Computed values

* underdense amorphous InGaZnO4 of density 5.24 g/cm³, Zn atom (bonded to 3 O; to 4 O without the defect; 1.80 Å from the defect) at an O vacancy holding one H (charge -1; as H on metal; the missing O was bonded to 2 In and 2 Zn; nearest metals In at 1.7 Å, Zn at 1.8 Å, In at 2.1 Å, Zn at 2.3 Å and Ga at 3.4 Å): LAK on r²SCAN geometries (remark: such values missed their lab check; a learned potential made the glass; it may ionize in a larger cell; metals trap two of the electrons, and in HSE06 such forms are almost never as stable as charge +1; the sign means little, as η is near 1) ⁶⁷Zn NMR quadrupolar coupling parameter C_Q 27.1 MHz
* clean W(110) surface, MoCl5 adsorbed on a full inhibitor layer of (dimethylamino)trimethylsilane (bound by SiMe3(NMe2) → SiC5H14N* + ½ H2; 2.0 per nm²), 1.48 nm² slab cell, gas phase at 10 Pa: transition-state theory on r²SCAN+rVV10 (remark: not checked against measurements; the inhibitors move aside, over an unknown barrier; with estimated vibrations) log10 θ_eq of the intact molecule at 400 °C, neglecting reactions 0.0
* bare Cu(111), reaction SiMe2(NMe2)2 → SiMe2(NMe2)* + NMe2* (SiMe2(NMe2)2 = bis(dimethylamino)dimethylsilane), 0.88 nm² cell: rev-vdW-DF2//r²SCAN+rVV10 (remark: not checked against measurements) ΔE_rxn (separated reactants → adsorbed products) -0.02 eV
* Si(001)-(2×1)-H surface, reaction GeH4(g) + H* → GeH3* + H2(g) (exchange with a surface group; the molecule's Ge atom gives one of its own H atoms to the leaving group, and takes the surface's) at a surface Si atom, surface cell area 2.36 nm²: r²SCAN+rVV10 (remark: not checked against measurements) energy of adsorption before reaction, with negative values for bound states -0.19 eV, reaction energy with both reactants and products at infinite separation -0.30 eV, reaction energy excluding product desorption (separated reactants to adsorbed products) -0.32 eV, desorption energy E_des (gaseous product) 0.02 eV